| Crystal | Symmetry | System | Functional | Remark | Result |
|---|---|---|---|---|---|
| monoclinic HfO2 | - | nitrogen-on-oxygen substitution paired with an oxygen vacancy defect, charge 0, spin 1/2, on the O site with 4 Hf at a mean 2.20 Å and the O site with 3 Hf at a mean 2.08 Å, about C1 symmetry, nucleus: Hf with 6 O at 2.06 to 2.25 Å and 1 N at 2.19 Å, 6.16 Å from the atom with the most spin | PBEsol on HSE06 geometries | - | N↑ − N↓ in the atom's Voronoi cell 0.010 electrons |
| TiAl | P4/mmm, #123 | free-standing 0.42 nm thick (110) film, indices of the four-atom cell, 3 atomic layers, both faces Al-terminated, 300 K, current along [1-10] | DFT (r2SCAN) | not checked against measurements | width-normalized ballistic conductance 3.88 G₀/nm; ballistic electrical conductance divided by cross-section area 0.713 ×10¹⁵ S/m²; ballistic conductance per area normalized to the bulk value 0.848; (σ/τ)/(σ/τ)_bulk at equal constant τ 0.996 |
| the intermediate in the aqueous cleavage of the Si-O bond of Si(OSiH3)2Cl-OSiH3 (a cluster model of SiO2) by F⁻ | - | 3 further explicit waters, etchant at 1 mol/L, associative path; at this point: adduct | B3LYP-D4/C-PCM | - | Si–O(leaving group) distance 1.633 Å; Si–F bond distance (new bond) 1.728 Å; bond angle between the newly attached and departing groups 92 deg |
| Ge | P6_3/mmc, #194 | Al on Ge's site at the I3 (T2) stacking fault on (0001), charge -1, relative to its site in the bulk | HSE06 on r2SCAN geometries (VASP) | not checked against measurements | relative energy of the site with local hexagonal stacking at a distance of 1.2 Å from the middle of the fault 0.006 eV; E_seg (cubic stacking, 2.1 Å from the fault midplane) 0.004 eV; relative energy of the site with local hexagonal stacking at a distance of 5.3 Å from the middle of the fault 0.002 eV |
| Ru(0001)-p(2×2)-O (θ = 1/4, hcp sites) | - | C atom (bonded to O and 2 C, and to Ru of the surface) of intact adsorbed hexafluoroacetylacetone (enol), coverage 0.99 per nm² | RPBE ΔSCF on r2SCAN+rVV10 geometries | its lab check passed, but had no case like this | carbon 1s electron binding energy below the Fermi level after calibration against a single experimental peak 285.43 eV |
| zinc blende AlN doped with 6.25% B on the cation sites | - | stress-free, one quasi-random Al45B3N48 cell | DFT (LDA) | not checked against measurements | energy referenced to the wurtzite polymorph 42.9 meV per formula unit |
| C-substituted Pca2₁ Hf0.5Zr0.5O2, 3.12% of cation sites | - | stress-free, one quasi-random Zr16Hf15CO64 cell | r2SCAN+rVV10 | - | orientationally averaged static dielectric constant, clamped cell 22.1; static dielectric tensor component ε11 at fixed strain, with 1 along the long axis a 19.7; static dielectric constant along b at fixed strain 23.0; εcc(0) at fixed strain, c being the polar axis 23.6 |
| Si(111) surface with every top-layer atom capped by a single Cl | - | recoil ejection of Cl from the surface, kick along the outward normal to the Cl atom, which has 1 Cl-Si bond to the surface and is outermost, 1.15 nm² cell at 0 K, one trajectory after a recoil of 4.977 eV | r2SCAN molecular dynamics | - | max. Cl restoring force 2.83 eV/Å; height gained by the chlorine atom at the force maximum 0.51 Å; ejection angle from the surface normal as the Cl clears the surface 0 deg; E_kin,∥(Cl) on clearing the surface 0.00 eV; substrate kinetic energy as the chlorine atom escapes from the surface 0.21 eV; largest slab-atom displacement at the moment the ejected Cl comes clear 0.43 Å |
| a-InGaO (In:Ga = 2:1) | - | Ga atom (neighbours O at 1.84, 1.88 and 1.89 Å; nearest metal Ga at 3.13 Å; 1.81 Å from the defect) with the most spin in its sphere at an O vacancy (charge +1; the missing O was bonded to 2 In and 2 Ga; nearest metals Ga at 1.8 Å, In at 2.5 Å, Ga at 2.6 Å, In at 2.8 Å and Ga at 3.4 Å) | DFT (r2SCAN) | not checked against measurements; a learned potential made the glass; it may ionize in a larger cell; this method's Ga and In couplings were 30 to 70% too small in two measured radicals; the isotropic part lacks core polarization; this form is never the stable one in HSE06 | A_iso(⁶⁹Ga) 2562 MHz; smallest-magnitude principal value of the ⁶⁹Ga hyperfine tensor 2492 MHz; ⁶⁹Ga hyperfine coupling Ayy (intermediate-magnitude principal value) 2493 MHz; principal ⁶⁹Ga hyperfine coupling constant of largest magnitude 2699 MHz |
| surface dissociation step CH3CC* + * → CH2CC* + H* on Ni/Si-terminated NiSi(111) | - | - | harmonic transition-state theory on rev-vdW-DF2 | this method missed its lab check on barriers | decadic logarithm of the forward rate coefficient in s⁻¹ at 200 °C 6.9; decadic logarithm of the forward rate coefficient in s⁻¹ at 300 °C 7.9; decadic logarithm of the forward rate coefficient in s⁻¹ at 400 °C 8.7; lg(k_rev/s⁻¹) at 300 °C, site-normalised, unit coverages 5.2 |
| interstitial F in amorphous In-Ga-Zn oxide (In:Ga:Zn = 3:2:1) | - | at a site where it rests at charge -1 as a fluoride ion, with F bonded to In at 2.18 Å, In at 2.38 Å, Fermi level at the conduction band minimum, against ½F2 | DFT (r2SCAN) | a learned potential made the glass; not checked against measurements; one site in one model | E^f (q = -1) -2.92 eV |
| low-density a-InGaZnO4 (ρ = 4.75 g/cm³) | - | O atom (bonded to 1 In, 1 Ga and 1 Zn; 3.36 Å from the defect) at an O vacancy holding one H (charge -1; as H on metal; the missing O was bonded to 2 In, 1 Ga and 1 Zn; nearest metals Ga at 1.7 Å, Zn at 2.6 Å, In at 2.6 Å, In at 3.0 Å and Zn at 3.4 Å) | DFT (r2SCAN) | not checked against measurements; a learned potential made the glass; it may ionize in a larger cell; metals trap two of the electrons, and in HSE06 such forms are almost never as stable as charge +1; includes a lasting rearrangement of the glass; without the cell's charged background, about 0.2 eV higher per unit of positive charge; with the core hole its sign may differ | initial-state O 1s core-level binding energy shift relative to the O average in the defect-free film -0.28 eV; initial-state contribution to the O 1s binding energy shift, referenced to the same atom with no defect present 0.08 eV |